DFT results

Sr3Sc2O5Te (space group P4/mmm, no. 123) was studied in MACE-MPA-0 (machine-learned potential) (remark: without LO-TO splitting), where its top zone-centre optical mode equals 673 cm-1. IrPdO4 (space group Cmmm, no. 65) was studied in SevenNet-0 (machine-learned potential), where its VRH shear modulus G equals 45.47 GPa, its VRH-averaged elastic modulus E equals 127.0 GPa, its Poisson's ratio νH in the Hill approximation equals 0.397, its polycrystalline longitudinal sound velocity equals 5.443 km s⁻¹, its polycrystalline transverse sound velocity equals 2.250 km s⁻¹ and its Debye temperature from elastic wave velocities equals 339.1 K. AlGaSe4 (space group P1, no. 1) was studied in HSE06+D3(BJ), where its Γ-point frequency of the computational cell's topmost phonon branch equals 444.4 cm-1 and its mixing enthalpy with respect to P-1 GaSe2 and P-1 AlSe2 equals 1.053 meV/atom. Within LDA, MnRh2Al3 (space group P4/mmm, no. 123) (biaxial ε∥ = +1.5%, (001) plane) is found to have a mean density of states in a window of roughly ±0.2 eV centred on EF of 0.463 states/eV per atom, a near-EF spin polarization of -64.85 %, a highest spin moment of any atom of 1.446 μB, a strain energy of 5.983 meV/atom and a ⟨σ∥⟩ (tension positive) of 5.214 GPa.